r2SCAN gives orthorhombic Ti2CdO5 (Cmcm) an electronic permittivity of 3.78, a lowest optical vibration at Γ of 75 cm⁻¹ and a highest vibration at Γ, with the longitudinal shift of 1038 cm⁻¹.
r2SCAN predicts that cubic Sc2MgO4 (Fd-3m) has an electronic permittivity of 3.71, a lowest optical vibration at Γ of 132 cm⁻¹, a highest vibration at Γ, with the longitudinal shift of 700 cm⁻¹, a mean frequency of the polar vibrations of 342 cm⁻¹ and a least principal static permittivity of 13.9.
HSE06, on the structure from r²SCAN predicts that AlGdO3 perovskite (Pnma) has an electronic permittivity of 3.93.
r²SCANh predicts that Y2ZnO4 (Fd-3m) has an electronic permittivity of 3.70, a lowest optical vibration at Γ of 49 cm⁻¹ and a highest vibration at Γ, with the longitudinal shift of 587 cm⁻¹.
PBE0 gives orthorhombic Ga6Ca2O11 (Pnnm) an electronic permittivity of 3.25, a lowest optical vibration at Γ of 36 cm⁻¹ and a highest vibration at Γ, with the longitudinal shift of 835 cm⁻¹.
r2SCAN predicts that ilmenite-type SnMgO3 (R-3) has an electronic permittivity of 3.57, a lowest optical vibration at Γ of 160 cm⁻¹, a highest vibration at Γ, with the longitudinal shift of 693 cm⁻¹ and a mean frequency of the polar vibrations of 357 cm⁻¹.
r²SCANh gives Zn2SiO4-II an electronic permittivity of 3.09, a lowest optical vibration at Γ of 106 cm⁻¹ and a highest vibration at Γ, with the longitudinal shift of 1005 cm⁻¹.
HSE06, on the structure from r²SCAN+U gives orthorhombic V2Ni3O8 (Cmce) an electronic permittivity of 4.71.
HSE06 predicts that SrZrO3 (Pnma) has an electronic permittivity of 4.01, a lowest optical vibration at Γ of 93 cm⁻¹ and a highest vibration at Γ, with the longitudinal shift of 798 cm⁻¹.
r2SCAN predicts that zircon-type LuAsO4 has an electronic permittivity of 3.42, a lowest optical vibration at Γ of 97 cm⁻¹ and a highest vibration at Γ, with the longitudinal shift of 937 cm⁻¹.
r²SCANh predicts that α-KNO3 (Pnma) has an electronic permittivity of 2.05, a lowest optical vibration at Γ of 57 cm⁻¹ and a highest vibration at Γ, with the longitudinal shift of 1519 cm⁻¹.
HSE06, on the structure from r²SCAN+U predicts that triclinic GaFeBi2O6 (P1) has an electronic permittivity of 5.14.